elementary step CO<sub>2</sub>* → CO* + O* on CO-precovered Mo(110) (10.7 CO/nm²), 1.12 nm² cell | RPBE//rev-vdW-DF2 (remark: the saddle is mainly another motion than the bond's breaking; it binds differently on the clean surface) | energy of the transition state less that on the clean surface, both relative to the gas: 2.25 eV
loss of one O atom from adsorbed CO<sub>2</sub> to the Ru(10-15) surface, leaving CO* and O*, at an oxygen precoverage of 8.9 atoms per nm², 1.35 nm² cell | rev-vdW-DF2 (remark: this method missed its lab check on clean surfaces' barriers; the barrier may be too high, as the path starts above the reactants' lowest state; the layer rearranges into a higher form than its reference, and a lower one may exist; the search may have missed a lower arrangement of the layer; it binds differently on the clean surface) | energy of the transition state less that on the clean surface, both relative to the gas: 1.30 eV